Simulation summary

With ωB97M-V//r²SCAN+rVV10, we obtain for the reaction O-Sn(NMe2)3* + NH3 → O-Sn(NH2)(NMe2)2* + HNMe2 (co-reactant's ligand exchange; following O-H* + Sn(NMe2)4 → O-Sn(NMe2)3* + HNMe2; the grafted Sn is bonded to one O of the surface) on α-cristobalite SiO2(101) with 4.9 single silanols per nm² (1.63 nm² cell) (remark: not checked against measurements) a binding energy before reaction (negative if bound) of -0.68 eV, a reaction energy ΔE, separated reactants → separated products of 0.01 eV, an overall reaction energy at the best site found, separated reactants to separated products of -0.08 eV, a reaction energy to the adsorbed product state, referenced to the separated reactants, before desorption of -0.85 eV and an energy needed to release the adsorbed product into the gas phase of 0.87 eV.
With HSE06-D3(BJ)//r²SCAN+rVV10, we obtain for the reaction Si-H* + SiMe3Cl → Si-SiMe3* + HCl (ligand exchange on a hydrogen-ended surface) on Si(100) (2×1) surface with two H per dimer, one on each dimer atom (in-plane supercell area 1.18 nm²) (remark: not checked against measurements) a binding energy before reaction (negative if bound) of -0.43 eV, a reaction energy ΔE, separated reactants → separated products of 0.59 eV, a reaction energy to the adsorbed product state, referenced to the separated reactants, before desorption of 0.55 eV and an energy needed to release the adsorbed product into the gas phase of 0.03 eV.